Within rVV10, GaBP2 in P-3m1 (remark: doubtful: it relaxed to a cell whose proportions differ from the given one's by over 8%) is found to have a mean atomic volume of 16 Å³/atom.